Computed values

Experiment gives CaF2 (Fm-3m) a surface energy of 0.45 J/m² (experimental). According to r2SCAN, the (011) surface of PbCl2-type CaF$_{2}$ has a surface energy γ of 0.66 J/m².
At the r2SCAN+rVV10 level, the (102) surface of ZnBe3Te4 in I-42m shows a surface energy γ of 0.53 J/m².
At the r2SCAN level, the (001) surface of Sr3AlAs3 in Cmce shows a surface energy γ of 0.45 J/m².
According to r2SCAN+rVV10, the (011) surface of BaGa$_{2}$Te$_{2}$Se$_{2}$ in Cccm has a surface energy γ of 0.34 J/m².